{"formula": "orthorhombic Ca2SnO4", "sg": "Pbam", "case": "9 GPa", "xc": "DFT (PBEsol)", "frequency of the lowest Γ-point optical mode (negative values denote imaginary frequencies) [cm-1]": 109.1, "average high-frequency dielectric constant": 4.002, "directionally averaged long-wavelength refractive index": 2.001}
{"formula": "trigonal BAl3N2As2", "sg": "P3m1", "xc": "DFT (PBEsol)", "formation energy [eV per atom]": 0.0}
{"formula": "Hf6Ag5Au", "sg": "Cmm2", "xc": "r2SCAN+rVV10", "V/N [A^3/atom]": 19}
{"formula": "rhombohedral BaSrPtZn", "sg": "R3m", "xc": "hybrid DFT (HSE06)", "formation energy [eV per atom]": -0.6}
{"formula": "rhombohedral AgCNS", "sg": "R3m", "case": "+1% strain applied along the [1-100] axis", "xc": "HLE17", "calculated Eg^dir [eV]": 4.108}
{"formula": "rhombohedral Mg2NiAg3", "sg": "R-3m", "xc": "DFT (r2SCAN)", "formation energy [eV per atom]": 0.0}
{"formula": "rhombohedral La2SbSe", "sg": "R-3m", "case": "in the La2AsSe lattice", "xc": "DFT (PBEsol)", "electronic DOS in a window of about ±0.2 eV centered on the Fermi energy [states/eV per atom]": 0.412, "Fermi velocity averaged over the Fermi surface [10⁵ m/s]": 5.774, "polarization-averaged intraband plasma energy [eV]": 3.900, "in-plane Drude plasma frequency [eV]": 3.805, "ωp ∥ c [eV]": 4.085, "direction-averaged ρλ [10⁻¹⁶ Ω m²]": 20.11}
{"formula": "BeO", "sg": "P42/mnm", "case": "+1% uniaxial strain along [001]", "xc": "Tersoff (force field)", "energy difference ΔE with respect to the unstrained lattice [meV/atom]": 1.149, "stress along the uniaxial loading direction (positive for tension) [GPa]": 4.628}
{"formula": "tetragonal MoPd3Zn2", "sg": "P4/mmm", "xc": "DFT-LDA", "remark": "doubtful: it includes the strain energy of another functional's geometry", "formation energy [eV per atom]": -0.4}
{"formula": "tetragonal BeZn2CdTe4", "sg": "P-42m", "xc": "HISS", "calculated Eg^dir [eV]": 2.616}
{"formula": "monoclinic Mg3Zn3S2Se4", "sg": "Cm", "xc": "DFT (r2SCAN)", "largest normal-mode wavenumber at the simulation cell's Brillouin-zone center [cm-1]": 362.5}
{"formula": "triclinic NaZnCdAlSe3S", "sg": "P1", "xc": "r2SCAN0", "calculated VBM–CBM gap [eV]": 3.6}
{"formula": "orthorhombic WMoC2", "sg": "Amm2", "xc": "DFT (r2SCAN)", "intrinsic resistivity at 300 K [uOhm cm]": 11}
{"formula": "orthorhombic In2Al2AsSb3", "sg": "Pmm2", "xc": "r2SCAN+D3(BJ)-ATM", "remark": "doubtful", "electron band mass [m0]": 0.14}
{"formula": "orthorhombic ZrSnO4", "sg": "Cmmm", "case": "4 GPa", "xc": "DFT (r2SCAN)", "V/N [A^3/atom]": 12}
{"formula": "orthorhombic La2YNi2", "sg": "Cmmm", "xc": "DFT (r2SCAN)", "V/N [A^3/atom]": 25}